LAK with a full core hole on r2SCAN geometries predicts that a random O atom in amorphous In-Ga-Zn oxide (In:Ga:Zn = 1:2:1) (defect-free) (remark: such values missed their lab check; a learned potential made the glass) has a centroid of the O K-edge absorption (over 528 to 548 eV, with 1 eV broadening, calibrated to ZnO's measured peak, mean over the 7 sites where it's bonded to 2 In and 1 Ga) of 538.51 eV, a centroid of the O K-edge absorption (over 528 to 548 eV, with 1 eV broadening, calibrated to ZnO's measured peak, mean over the 6 sites where it's bonded to 2 In, 1 Ga and 1 Zn) of 538.59 eV, a centroid of the O K-edge absorption (over 528 to 548 eV, with 1 eV broadening, calibrated to ZnO's measured peak, mean over the 14 sites where it's bonded to 1 In and 2 Ga) of 538.61 eV, a centroid of the O K-edge absorption (over 528 to 548 eV, with 1 eV broadening, calibrated to ZnO's measured peak, mean over the 4 sites where it's bonded to 1 In, 2 Ga and 1 Zn) of 538.82 eV, a centroid of the O K-edge absorption (over 528 to 548 eV, with 1 eV broadening, calibrated to ZnO's measured peak, mean over the 8 sites where it's bonded to 1 In, 1 Ga and 1 Zn) of 538.43 eV and a centroid of the O K-edge absorption (over 528 to 548 eV, with 1 eV broadening, calibrated to ZnO's measured peak, mean over the 4 sites where it's bonded to 1 In, 1 Ga and 2 Zn) of 538.43 eV. r2SCAN with half a core hole gives a random O atom in underdense amorphous InGaZnO₄ of density 4.75 g/cm³ (defect-free) (remark: such values missed their lab check; a learned potential made the glass) a centroid of the O K-edge absorption (over 528 to 548 eV, with 1 eV broadening, calibrated to ZnO's measured peak, mean over the 3 sites where it's bonded to 2 In, 1 Ga and 1 Zn) of 538.83 eV, a centroid of the O K-edge absorption (over 528 to 548 eV, with 1 eV broadening, calibrated to ZnO's measured peak, mean over the 4 sites where it's bonded to 2 In and 1 Zn) of 538.44 eV, a centroid of the O K-edge absorption (over 528 to 548 eV, with 1 eV broadening, calibrated to ZnO's measured peak, mean over the 6 sites where it's bonded to 1 In and 2 Ga) of 539.02 eV, a centroid of the O K-edge absorption (over 528 to 548 eV, with 1 eV broadening, calibrated to ZnO's measured peak, mean over the 14 sites where it's bonded to 1 In, 1 Ga and 1 Zn) of 538.92 eV, a centroid of the O K-edge absorption (over 528 to 548 eV, with 1 eV broadening, calibrated to ZnO's measured peak, mean over the 4 sites where it's bonded to 1 In, 1 Ga and 2 Zn) of 538.77 eV and a centroid of the O K-edge absorption (over 528 to 548 eV, with 1 eV broadening, calibrated to ZnO's measured peak, mean over the 4 sites where it's bonded to 1 In and 2 Zn) of 538.69 eV. r2SCAN with half a core hole gives a random O atom in amorphous Ga₂O₃ (a-Ga₂O₃) (defect-free) (remark: such values missed their lab check; a learned potential made the glass) a centroid of the O K-edge absorption (over 528 to 548 eV, with 1 eV broadening, calibrated to ZnO's measured peak, mean over the 56 sites where it's bonded to 3 Ga) of 539.46 eV and a centroid of the O K-edge absorption (over 528 to 548 eV, with 1 eV broadening, calibrated to ZnO's measured peak, mean over the 5 sites where it's bonded to 4 Ga) of 539.45 eV. LAK with a full core hole on r2SCAN geometries gives a random O atom in amorphous phase of In-Ga-Zn-O with 5:1:6 cation stoichiometry (defect-free) (remark: such values missed their lab check; a learned potential made the glass) a centroid of the O K-edge absorption (over 528 to 548 eV, with 1 eV broadening, calibrated to ZnO's measured peak, mean over the 10 sites where it's bonded to 3 In and 1 Zn) of 538.27 eV, a centroid of the O K-edge absorption (over 528 to 548 eV, with 1 eV broadening, calibrated to ZnO's measured peak, mean over the 3 sites where it's bonded to 4 In) of 538.33 eV, a centroid of the O K-edge absorption (over 528 to 548 eV, with 1 eV broadening, calibrated to ZnO's measured peak, mean over the 5 sites where it's bonded to 1 In, 1 Ga and 2 Zn) of 538.48 eV, a centroid of the O K-edge absorption (over 528 to 548 eV, with 1 eV broadening, calibrated to ZnO's measured peak, mean over the 3 sites where it's bonded to 1 In and 2 Zn) of 538.36 eV, a centroid of the O K-edge absorption (over 528 to 548 eV, with 1 eV broadening, calibrated to ZnO's measured peak, mean over the 7 sites where it's bonded to 1 In and 3 Zn) of 538.53 eV and a centroid of the O K-edge absorption (over 528 to 548 eV, with 1 eV broadening, calibrated to ZnO's measured peak, mean over the 3 sites where it's bonded to 4 Zn) of 538.55 eV. r2SCAN with half a core hole predicts that the O atom (of those within 4 Å) whose 1s level changes most at an O vacancy (charge 0) in amorphous oxide of In and Ga in the atomic ratio 1:5 (remark: such values missed their lab check; a learned potential made the glass; some sites include a lasting rearrangement of the glass) has a centroid of the O K-edge absorption (over 528 to 548 eV, with 1 eV broadening, calibrated to ZnO's measured peak, mean over the 15 sites where it's bonded to 3 Ga) of 539.24 eV, a centroid of the O K-edge absorption (over 528 to 548 eV, with 1 eV broadening, calibrated to ZnO's measured peak, mean over the 11 sites where it's bonded to 1 In and 2 Ga) of 538.98 eV, a shift of the onset of the O K-edge absorption (relative to the same atom without the defect, mean over 32 sites) of -0.48 eV, a shift of the onset of the O K-edge absorption (relative to the same atom without the defect, lowest of 32 sites) of -1.58 eV, a shift of the onset of the O K-edge absorption (relative to the same atom without the defect, highest of 32 sites) of 0.39 eV and a scatter (1σ) of the shift of the onset of the O K-edge absorption (over 32 sites) of 0.45 eV.